Calculated properties

Task: estimate the HSE06 result for Ag$_{2}$Sc$_{2}$Sr$_{2}$TeSe$_{5}$ (No. 8) (remark: doubtful: it includes the strain energy of another functional's geometry).
Answer: enthalpy of mixing ΔH$_{mix}$ from the Cmcm end members SrScAgTe$_{3}$ and SrScAgSe$_{3}$ -3.686 meV atom⁻¹